Simulation summary

| Crystal | Space group | Case | Method | Result |
|---|---|---|---|---|
| Ba3Au2Zn2P4 | P-3m1 | -1% biaxial strain in the (0001) plane | HSE | computed band gap 0.00 eV |
| U₂NBiTe₂ | #115 | - | r²SCAN | volume 25.9 Å³/atom |
| SrMg₆Al₂ | #123 | - | GGA-PBEsol | elastic constant C44 30.83 GPa; Poisson's ratio (Hill average) 0.271; longitudinal speed of sound in a polycrystal 5.560 km/s; transverse speed of sound in a polycrystal 3.114 km/s; elastic Debye temperature 357.8 K |
| CsAgC₂ | #131 | - | r²SCAN | energy of formation 0.25 eV/atom |
| ZrW₃Si₂ | #42 | - | SCAN | density of states within about 0.2 eV of the Fermi level 0.739 states/eV per atom |
| Mg₄La₄CdAg₃In₄ | #215 | - | HSE | Poisson's ratio (Hill average) 0.363; longitudinal speed of sound in a polycrystal 3.451 km/s; transverse speed of sound in a polycrystal 1.601 km/s; elastic Debye temperature 182.7 K |
| In2Ga5P3As4 | R3m | at 3 GPa | HSE | computed smallest direct gap 1.245 eV |
| ordered Mg₁.₅Cd₀.₅Hf₂Co₃ | #6 | - | GGA-PBEsol | energy of formation -0.04 eV/atom |